According to PBE+D3(BJ), W3MoS8 (Pmm2) (-3.6% biaxial strain in the (010) plane) has a longest Mo bond length in the first coordination shell of 2.383 Å and a strain along the (010) plane normal of 1.251 %. At the DFT (PBE) level, FePtNi2 (Pmma) shows a net magnetic moment μ of 1.18 Bohr magnetons per atom. According to DFT-LDA, O6Pb3Se (P2_1/m, no. 11) has a volume per atom of 16.2 Å3/atom. At the DFT (PBE) level, AsO4V (Cmcm, no. 63) shows a net magnetic moment μ of 0.33 Bohr magnetons per atom.